Simulation summary

r2SCAN+rVV10 predicts that the band of the Hf-O stretch of OH bonded to Hf (mixed with the torsion of OH bonded to Hf; one mode per cell) at the reacting site before the step O-H* + AlEt3 → O-AlEt2* + C2H6 on hydroxylated m-HfO$_2$($\bar{1}$11) (2.3 terminal OH and 2.3 μ-OH per nm²) (1.3 nm² supercell) has a ⟨d⟩ of the stretching bonds of 2.037 Å, an interatomic force constant along the bond axis, from the Cartesian Hessian of 12.6 eV/Å² and a relative weight of the specified vibration in the band of 69 %.
r2SCAN+rVV10 predicts that the band of the wag of CH2 bonded to C and N (mixed with the twist of CH2 bonded to C and N; 2 modes per cell) at the reacting site after the step O-SiMe3* + SiH2(NEt2)2 → O-SiH2(NEt2)* + SiMe3(NEt2) (earlier: SiMe3(NMe2) binds at O-H and loses NMe2 as HNMe2) on low-cristobalite SiO$_2$(101) (single-silanol coverage: 4.9 nm⁻²) (1.6 nm² supercell) (remark: such values missed their lab check in r2SCAN+rVV10; the product may have lower forms) has a harmonic band position averaged over modes with intensities as weights of 1365 cm⁻¹.